Calculated properties

| formula | case | method | nearest-neighbour P–Te distance, charge state 0 [Å] | magnitude of the P displacement from its lattice site for defect charge 0 [Å] |
|---|---|---|---|---|
| α-diantimony tritelluride | phosphorus-for-antimony substitution | hybrid DFT (HSE06) | 2.55 | 0.40 |
| monoclinic diarsenic tritelluride | phosphorus-for-arsenic substitution, Wyckoff letter i, multiplicity 4, bonded to 3 Te, mean bond length 2.67 Å | r2SCAN+rVV10 | 2.51 | 0.12 |